Simulation summary

compound	symmetry	method	calculated energy gap [eV]
rhombohedral MgCdZnSe3	#160	HSEsol	2.08